First-principles data

## Mn substituting for Cu at the (101)[010] symmetric tilt grain boundary in θ-CuAl2, substituting for Cu 2.0 Å from the boundary plane, one solute atom per 0.92 nm²
r2SCAN results
remark: not checked against measurements; a lower structure of the clean boundary exists
solute binding energy relative to a substitutional site in bulk CuAl$_2$, negative if bound: -0.03 eV